DFT results

With r²SCAN ΔSCF, we obtain for a Ga atom (neighbours O at 1.83, 1.85 and 1.92 Å; H at 1.61 Å; nearest metal In at 2.90 Å; 1.61 Å from the defect) at interstitial H (charge -1; as H on metal; nearest metals Ga at 1.6 Å, In at 2.2 Å, Zn at 3.5 Å, Zn at 3.8 Å and In at 4.0 Å) in InGaZnO4 (amorphous, low density, 4.75 g/cm³) (remark: not checked against measurements; a learned potential made the glass; usually not the lowest form at this charge; without the cell's charged background, about 0.2 eV higher per unit of positive charge) an EB(Ga 2p) − ⟨EB(Ga 2p, defect-free film)⟩ of -0.02 eV.